Computed values

monoclinic Mn2GeBr6 (space group C2/m, #12) / rVV10 (remark: doubtful) / mh* (harmonic average over directions) 3.741 m₀
RbTlSc2Se4 (space group P-6m2), on the lattice of RbTlSc2S4 / SevenNet-0 (machine-learned potential) / elastic stiffness constant C44 33.04 GPa / Voigt-Reuss-Hill Poisson ratio ν_VRH 0.348 / longitudinal wave velocity of the polycrystalline aggregate 4.196 km/s / vt (polycrystal) 2.028 km/s / elastic Debye temperature θD 234.4 K
monoclinic WV2S2Se4 (space group Cm, #8), on the lattice of WMo2S2Se4 / r2SCAN+D3(BJ) / mean NN distance 2.416 Å / average distance from the V site to its 6 nearest neighbors 2.436 Å
tetragonal Sc2TiZnN (space group P4/mmm, #123), -3% uniaxial strain along [001] / vdW-DF-C09 / density of electronic states g(E) within roughly 0.2 eV on either side of the Fermi level 0.602 states/eV per atom
tetragonal Pt5AgSe (space group P4/mmm, #123) / SevenNet-0 (machine-learned potential) / bulk modulus B0 181 GPa
SiSn (space group F-43m) / SCAN (remark: doubtful: it includes the strain energy of another functional's geometry) / structural energy difference relative to the P3m1 form 4.12 meV atom⁻¹
tetragonal SrCaTe4 (space group P4/nbm, #125) / LAK (remark: doubtful: it includes the strain energy of another functional's geometry) / E_form -1.15 eV/atom
tetragonal In2CS (space group I-42d, #122), +4.5% uniaxial strain along [110], other dimensions held / DFT-r2SCAN / effective mass of electrons 0.08 m₀
2H-BaNiO3 (space group P6_3/mmc, #194) / WC / effective mass of electrons 1.29 m₀
rhombohedral TiV2NiSi2 (space group R-3m, #166), -3% biaxial strain in the (0001) plane / DFT-r2SCAN (remark: doubtful: the average over energy may be far from the value at the Fermi level itself, and can even change the other way) / density of electronic states g(E) within roughly 0.2 eV on either side of the Fermi level 0.798 states/eV per atom
trigonal Hg3Zn3S4Se2 (space group P3m1, #156), +0.75% uniaxial strain along [11-20] / DFT-r2SCAN / average volume per atom 23.8 Å^3/atom
Ni9ZnBi2 (space group P4/mmm) / DFT-HSE06 / computed band-gap energy 0.00 eV
orthorhombic MnCo2B4 (space group Immm, #71), spins up-up-down-down / DFT-PBEsol / cell parameter a 2.899 Å / lattice constant b 2.950 Å / unit cell dimension c 12.21 Å / crystallographic density Dx 6.870 g/cc / mean NN distance 1.886 Å
rhombohedral MnAl2HfO6 (space group R3, #146) / DFT-HSE06 (remark: not the ground state) / elastic stiffness constant C44 90.25 GPa / largest single-site spin moment (m_max) 4.380 Bohr magnetons / Voigt-Reuss-Hill Poisson ratio ν_VRH 0.277 / longitudinal wave velocity of the polycrystalline aggregate 7.077 km/s / vt (polycrystal) 3.933 km/s / elastic Debye temperature θD 607.3 K
LuLi4 (space group I4/m) / PET-OMAD-S (machine-learned potential) / elastic stiffness constant C44 8.59 GPa / Voigt-Reuss-Hill Poisson ratio ν_VRH 0.275 / longitudinal wave velocity of the polycrystalline aggregate 3.107 km/s / vt (polycrystal) 1.732 km/s / elastic Debye temperature θD 207.0 K
orthorhombic GaInPAs (space group Pmm2, #25), at 1 GPa / GW (G0W0@HSE06) / computed band-gap energy 1.45 eV